Simulation summary

otherwise H-terminated Ge(001)-(2×1), reaction AsCl3(g) → AsCl2* + Cl* (dissociative adsorption) at the two atoms of one dimer (bare Ge and bare Ge), 2.56 nm² cell; r2SCAN+rVV10; TS distance between the As and Ge atoms that become bonded 2.92 Å; TS distance between the Cl and Ge atoms that become bonded 2.50 Å; transition-state interatomic distance of the As–Cl bond broken in the reaction 2.41 Å; lower bound on the imaginary frequency of the transition state 74 1/cm